Calculated properties

We ran PW6B95-D3(BJ)//ωB97X-D3(BJ) on the gas-phase reaction Si(CH3)3(NHSi(CH3)3) + B(OH)(OSiH3)2 → Si(CH3)3(OB(OSiH3)2) + Si(CH3)3(NH2) (second reactant: a molecular model of boron's hydroxyl; surface modeled: silica) (remark: not checked against measurements) and found that its ΔH_rxn at 298 K is -44.3 kJ mol⁻¹.

We ran PBE0-D3(BJ) on the gas-phase reaction SiH3(CF3) → SiH2 + CHF3 and found that its enthalpy of reaction at 298 K is 209.3 kJ mol⁻¹ and its reaction entropy change at 298 K, 1 bar is 154 J/(mol K).

When the gas-phase reaction Zr(N(CH3)2)4 + cyclo[CH2SiH2CH2SiH2] → Zr(CH2SiH2CH2SiH2N(CH3)2)(N(CH3)2)3 (second reactant: a molecular model of a carbosilane ring of two Si; surface modeled: a low-k organosilicate) is calculated with r²SCAN-D4//ωB97X-D3(BJ) (remark: not checked against measurements; the new group bends back onto the metal, which a surface may not allow), the ΔH_rxn at 298 K is -73.7 kJ mol⁻¹.

When the gas-phase reaction Sb(iPr)3 → SbH(iPr)2 + propene is calculated with ωB97M-V//PBE0-D3(BJ) (remark: not checked against measurements), the enthalpy of reaction at 298 K is 91.1 kJ mol⁻¹, the Gibbs free energy of reaction at 298 K and 1 bar is 36 kJ mol⁻¹, the Gibbs free energy of reaction at 500 K and 1 bar is -2 kJ mol⁻¹ and the Gibbs free energy of reaction at 700 K and 1 bar is -39 kJ mol⁻¹.

When the gas-phase reaction Si(CH3)3(OCH3) + Si(OH)(CH3)(OSiH3)2 → Si(CH3)(OSiH3)2(OSi(CH3)3) + CH3OH (second reactant: a molecular model of a silanol beside a methyl; surface modeled: a low-k organosilicate) is calculated with ωB97M-V//ωB97X-D3(BJ) (remark: not checked against measurements), the ΔH_rxn at 298 K is -26.1 kJ mol⁻¹, the Gibbs free energy of reaction at 100 °C and 1 bar is -12.5 kJ mol⁻¹, the Gibbs free energy of reaction at 200 °C and 1 bar is -8.6 kJ mol⁻¹, the Gibbs free energy of reaction at 300 °C and 1 bar is -4.7 kJ mol⁻¹ and the Gibbs free energy of reaction at 400 °C and 1 bar is -0.7 kJ mol⁻¹.

We ran CCSD(T)//PBE0-D3(BJ) on the gas-phase reaction Rh(C5Me5)(CO)2 + H2 → RhH(CO)2 + C5Me5H (remark: not checked against measurements) and found that its enthalpy of reaction at 298 K is 197.2 kJ mol⁻¹.

When the gas-phase reaction AlH2Cp → AlHCp + H is calculated with ωB97M-V//PBE0-D3(BJ) (remark: not checked against measurements), the enthalpy of reaction at 298 K is 337.8 kJ mol⁻¹.

We ran PW6B95-D3(BJ)//ωB97X-D3(BJ) on the gas-phase abstraction BCl3 + CH3 → BCl2 + CH3Cl and found that its ΔH_rxn at 298 K is 139.2 kJ mol⁻¹.

We ran r²SCAN-D4//ωB97X-D3(BJ) on the vapor-phase conversion of ScCl3 and SiH2Cl2 into ScHCl2 and SiHCl3 by exchange of ligands (remark: not checked against measurements) and found that its ΔH_rxn at 298 K is 132.8 kJ mol⁻¹.

We ran PBE0-D3(BJ)//ωB97X-D3(BJ) on the vapor-phase conversion of CuCl and Al(C2H5)3 into Cu(C2H5) and Al(C2H5)2Cl by exchange of ligands (remark: not checked against measurements) and found that its ΔH_rxn at 298 K is -35.5 kJ mol⁻¹.

We ran CCSD(T)//PBE0-D3(BJ) on the gas-phase reaction Be(OiPr)2 → BeH(OiPr) + Me2CO (remark: not checked against measurements) and found that its enthalpy of reaction at 298 K is 189.9 kJ mol⁻¹.

When the gas-phase protolysis WOCl4 + CH3OH → WO(CH3O)Cl3 + HCl is calculated with PBE0-D3(BJ)//ωB97X-D3(BJ) (remark: the same calculation in ωB97M-V missed its lab check on transition metals' reaction enthalpies), the ΔH_rxn at 298 K is -30.1 kJ mol⁻¹.

We ran ωB97M(2)//PBE0-D3(BJ) on the gas-phase reaction InH2(OMe) → InH3 + HCHO (remark: not checked against measurements) and found that its enthalpy of reaction at 298 K is 122.0 kJ mol⁻¹.

When the gas-phase abstraction RuCl4 + SiH3 → RuCl3 + SiH3Cl is calculated with PW6B95-D3(BJ)//ωB97X-D3(BJ) (remark: the same calculation in ωB97M-V missed its lab check on transition metals' reaction enthalpies; a ground state's spin is unsure), the ΔH_rxn at 298 K is -209.4 kJ mol⁻¹.

We ran ωB97M-V//ωB97X-D3(BJ) on the gas-phase reaction MoO2Br2 + cyclo[CH2SiH2CH2SiH2] → MoO2(CH2SiH2CH2SiH2Br)Br (second reactant: a molecular model of a carbosilane ring of two Si; surface modeled: a low-k organosilicate) (remark: not checked against measurements; the new group bends back onto the metal, which a surface may not allow) and found that its ΔH_rxn at 298 K is -74.0 kJ mol⁻¹, its Gibbs free energy of reaction at 100 °C and 1 bar is -11.7 kJ mol⁻¹, its Gibbs free energy of reaction at 200 °C and 1 bar is 6.2 kJ mol⁻¹, its Gibbs free energy of reaction at 300 °C and 1 bar is 24.1 kJ mol⁻¹ and its Gibbs free energy of reaction at 400 °C and 1 bar is 42.0 kJ mol⁻¹.

We ran PBE0-D3(BJ) on the gas-phase reaction GeH3Cl → GeH2 + HCl (remark: not checked against measurements) and found that its enthalpy of reaction at 298 K is 220.6 kJ mol⁻¹ and its reaction entropy change at 298 K, 1 bar is 143 J/(mol K).